compound; space group; case; theory; remark; result
YInSe3; R3m; -; a photodiode's simulation (drift-diffusion, with HSE06's gap and carriers and r²SCAN+rVV10's spectrum); -; "photodiode bandwidth 8.45 GHz; bandwidth-efficiency product 2.16 GHz; saturation current density 2898.8 A/cm²; quantum efficiency at 850 nm 26 %"
Bi4Se3S3; Pmc21; -; a photodiode's simulation (drift-diffusion, with HSE06's gap and carriers and r²SCAN+rVV10's spectrum); -; "photodiode bandwidth 4.65 GHz; bandwidth-efficiency product 1.62 GHz; saturation current density 8810.6 A/cm²; quantum efficiency at 940 nm 35 %"
monoclinic GaTe; C2/m; -; a photodiode's simulation (drift-diffusion, with HSE06's gap and carriers and r²SCAN+rVV10's spectrum); for evenly absorbed light, since the calculation absorbs none; "photodiode bandwidth 22.19 GHz; saturation current density 8464.8 A/cm²"
PbBi2Se4; R-3m; wavelength: 1000, thickness: 2500, diameter: 30, bias: 5, gap: HSE06, bands: semilocal; a photodiode's simulation (drift-diffusion, with HSE06's gap and AMSET on r²SCAN's bands); -; "photodiode bandwidth 9.09 GHz; quantum efficiency at 1000 nm 100 %; bandwidth-efficiency product 9.09 GHz; saturation current density 2466.2 A/cm²"
NaTl3Th2Te6; C2/m; -; a photodiode's simulation (drift-diffusion, with HSE06's gap and AMSET on r²SCAN's bands); -; "photodiode bandwidth 1.15 GHz; bandwidth-efficiency product 0.47 GHz; saturation current density 358.1 A/cm²; quantum efficiency at 530 nm 41 %"
Ag2TeO3; P21/c; wavelength: 355, thickness: 2000, diameter: 50, bias: 3, gap: HSE06, bands: semilocal, electron mobility: 40; a photodiode's simulation (drift-diffusion from r²SCAN and HSE06, with an input set by hand); with an input set by hand; "photodiode bandwidth 0.20 GHz; quantum efficiency at 355 nm 71 %; bandwidth-efficiency product 0.14 GHz; saturation current density 62.2 A/cm²"
TlCuThSe3; Cmcm; -; a photodiode's simulation (drift-diffusion, with HSE06's gap and AMSET on r²SCAN's bands); for evenly absorbed light, since the calculation absorbs none; "photodiode bandwidth 1.71 GHz; saturation current density 1104.7 A/cm²"
Mg4ZnO5; C2/m; -; a photodiode's simulation (drift-diffusion, with HSE06's gap and AMSET on r²SCAN's bands); for evenly absorbed light, since the calculation absorbs none; "photodiode bandwidth 21.92 GHz; saturation current density 11293.2 A/cm²"